DFT results

Within DD-PBE0 on HSE06 geometries, the Cl(O)–F(i) center in monoclinic zirconia (space group P2_1/c, No. 14) (charge +1, spin 1/2, on the O site with 3 Zr at a mean 2.09 Å, about C1 symmetry, nucleus: Zr with 7 O at 2.06 to 2.26 Å, 2.26 Å from the atom with the most spin) (remark: this charge is never the stable one) is found to have an e²qQ/h (⁹¹Zr) of -19.4 MHz and a Voronoi atomic spin population ρ of -0.006 electrons.